Calculated properties

reactant complex of the gas-phase abstraction Ru(C2H5)Cp(CO)2 + OH → Ru(CH3CH)Cp(CO)2 + H2O, doublet spin state
functional: ωB97X-D3(BJ)
entropy difference ΔS vs. free reactants (298 K, 1 bar): -117.8 J/(mol K)
total Hirshfeld charge of the reactant 1 fragment: 0.03 e
net spin population on the first reactant fragment: 0.04

reactant-complex minimum along the gas-phase reaction coordinate for CH$_{3}$CH$_{2}$OH + Si(O)(OSiH$_{3}$)$_{2}$ → Si(OH)(OSiH$_{3}$)$_{2}$(OCH$_{2}$CH$_{3}$), singlet; second reactant: a molecular model of a silanone, which is an Si=O; surface modeled: silica
functional: ωB97X-D3(BJ)
entropy difference ΔS vs. free reactants (298 K, 1 bar): -173.2 J/(mol K)
total Hirshfeld charge of the reactant 1 fragment: 0.39 e